Calculated properties

1. α-cristobalite SiO2(101) surface with 4.9 single silanol groups/nm², reaction O-Sn(tBu)(NMe2)2* + NH3 → O-Sn(tBu)(NH2)(NMe2)* + HNMe2 (co-reactant's ligand exchange; following O-H* + Sn(tBu)(NMe2)3 → O-Sn(tBu)(NMe2)2* + HNMe2; the grafted Sn is bonded to one O of the surface), 1.63 nm² cell: transition-state theory on r²SCAN+rVV10 (remark: this method missed its lab check on barriers; a lower path may exist) log_10 r for barrier crossing from the gas phase (r in s⁻¹ per unoccupied site, p = 1 Torr, T = 100 °C) -0.1, log_10 r for barrier crossing from the gas phase (r in s⁻¹ per unoccupied site, p = 1 Torr, T = 200 °C) 0.3, log_10 r for barrier crossing from the gas phase (r in s⁻¹ per unoccupied site, p = 1 Torr, T = 300 °C) 0.6, log_10 r for barrier crossing from the gas phase (r in s⁻¹ per unoccupied site, p = 1 Torr, T = 400 °C) 0.7, log10 of the first-order rate constant in s⁻¹ for barrier crossing from the adsorbed state at 100 °C 2.2, log10 of the first-order rate constant in s⁻¹ for barrier crossing from the adsorbed state at 200 °C 4.2